tetragonal FrAuBr<sub>2</sub>Cl (I4/mmm) by r2SCAN+rVV10 => 5d orbital population per Au atom (occupied states) 9.4, occupied Au 5d band center relative to the valence band maximum -3.43 eV, 4p orbital population per Br atom (occupied states) 5.4, occupied Br 4p band center relative to the valence band maximum -2.38 eV, 3p orbital population per Cl atom (occupied states) 5.6, occupied Cl 3p band center relative to the valence band maximum -2.57 eV
monoclinic Li<sub>4</sub>NiPd<sub>3</sub>O<sub>8</sub> (C2/m) by r2SCAN+U => splitting between the top valence band and the next same-spin band 0.07 eV
monoclinic MgAm<sub>2</sub>VO<sub>6</sub> (C2/m) by r2SCAN+U => effective valence band density of states (300 K) 3e+20 cm⁻³, splitting between the top valence band and the next same-spin band 0.02 eV, energy offset to the valence-band maximum of the other spin channel 2.01 eV
monoclinic Hf<sub>2</sub>Nb<sub>3</sub>Si<sub>4</sub> (P2<sub>1</sub>/c) by r2SCAN => DOS at E<sub>F</sub> 0.32 per eV per atom
orthorhombic BaIrSi (Cmce) by r2SCAN => 450 nm reflectance 38 %, 550 nm reflectance 36 %, 633 nm reflectance 40 %, 650 nm reflectance 40 %
Na3LiPu2S6 (C2/m) by r2SCAN => effective mass of electrons 13.00 m_0
tetragonal Sr<sub>2</sub>Au<sub>4</sub>GaGe<sub>3</sub> (P-4m2) by r2SCAN => ⟨V<sub>Bader</sub>⟩(Sr) 18.8 Å³, ⟨V<sub>Bader</sub>⟩(Au) 25.5 Å³, ⟨V<sub>Bader</sub>⟩(Ga) 17.0 Å³, ⟨V<sub>Bader</sub>⟩(Ge) 19.1 Å³
tetragonal SrZrPt<sub>2</sub> (P4/mmm) by r2SCAN => average volume per atom 21.8 Å³/atom
rhombohedral Ti<sub>2</sub>SbSe<sub>2</sub> (R-3m) by r2SCAN+rVV10 => 3d orbital population per Ti atom (occupied states) 2.8, occupied Ti 3d band centre relative to E<sub>F</sub> -2.52 eV, 5s orbital population per Sb atom (occupied states) 1.6, occupied Sb 5s band centre relative to E<sub>F</sub> -9.95 eV, 5p orbital population per Sb atom (occupied states) 3.8, occupied Sb 5p band centre relative to E<sub>F</sub> -3.22 eV
orthorhombic SrAg<sub>5</sub>Al<sub>7</sub> (Imm2) by r2SCAN => lightness (L*) 85, colour parameter a* 0.00, CIELAB yellow-blue coordinate b* 0.00, C*<sub>ab</sub> 0.00
ThUO4 (R-3m) by r2SCAN+U => hole effective mass m<sub>h</sub>* in the (001) plane 3.9 m_0
orthorhombic CsCuO (Cmcm) by r2SCAN+rVV10 => ΔE(VB1–VB2) 0.25 eV
Sc3Mg2Pd3 (P63/mcm) by r2SCAN => formation enthalpy -0.69 eV per atom
monoclinic PtAu<sub>3</sub>Sn<sub>6</sub> (P2<sub>1</sub>/c) by r2SCAN => theoretical band gap in the presence of spin-orbit coupling 0.00 eV
orthorhombic K<sub>5</sub>O<sub>2</sub>Br (Cmcm) by r2SCAN+rVV10 => average partial charge on potassium by Bader partitioning 0.78 e, average partial charge on oxygen by Bader partitioning -1.51 e, average partial charge on bromine by Bader partitioning -0.86 e
SrRhPF (P4/nmm) by r2SCAN => Re ε<sub>r</sub> at 633 nm wavelength 7.9, imaginary relative permittivity (2nk) at 633 nm 3.5